| Compound | Symmetry | System | Theory | Remark | Isotropic ⁵⁷Fe hyperfine coupling a [MHz] | Axial ⁵⁷Fe hyperfine coupling b (A∥ = a + 2b) [MHz] |
|---|---|---|---|---|---|---|
| cubic Y2O3 | Ia-3 | Fe on Y's site, charge 0, spin 5/2, on the Y site with 6 O at a mean 2.28 Å, about S6 symmetry, nucleus: Fe with 6 O at 2.12 to 2.13 Å, part of the defect and with the most spin | HSE06 | transition-metal guests' couplings missed their lab check; the orbital term is left out, and may be large | -21.1 | -0.05 |
| Ga1 N1 | - | substitutional Zn on the Ga site adjacent to substitutional Fe on the Ga site, charge 0, spin 2, about C1 symmetry, nucleus: Fe with 4 N at 1.87 to 1.95 Å, part of the defect and with the most spin | DD-PBE0 on HSE06 geometries | transition-metal guests' couplings missed their lab check; the orbital term is left out, and may be large | -14.4 | 1.97 |
| Mg1 O1 | - | substitutional Fe on the Mg site, charge 0, spin 2, about C2h symmetry, nucleus: Fe with 6 O at 2.12 to 2.15 Å, part of the defect and with the most spin | r²SCAN on HSE06 geometries | transition-metal guests' couplings missed their lab check; the orbital term is left out, and may be large | -17.2 | 5.38 |